compound  symmetry  system  method  remark  energy of formation for net charge +1 with the electron chemical potential at the VBM [eV]  energy of formation for net charge 0 with the electron chemical potential at the VBM [eV]  energy of formation for net charge -1 with the electron chemical potential at the VBM [eV]  energy of formation for net charge -2 with the electron chemical potential at the VBM [eV]  energy of formation for net charge -3 with the electron chemical potential at the VBM [eV]  energy of formation for net charge -4 with the electron chemical potential at the VBM [eV]
orthorhombic zirconia (ZrO2)  Pca2_1  palladium atom occupying a zirconium lattice site (Pd(Zr)), at the chemical-potential limit giving the lowest formation energy, Δμ(Pd) = -0.08 eV, Δμ(Zr) = -8.99 eV (elemental references)  r2SCAN with HSE06 band edges  not checked against measurements  1.12  2.04  4.18  6.98  10.77  14.85